1. bare InAs(110) surface, reaction Mg (adatom) + In (top layer) → Mg (top layer) + In (adatom) (incorporation of an adatom), periodic surface cell, 1.57 nm²: HSE06-D3(BJ)//r²SCAN+rVV10 (remark: not checked against measurements; includes a rearrangement of the surface) incorporation energy (negative if favorable) -0.76 eV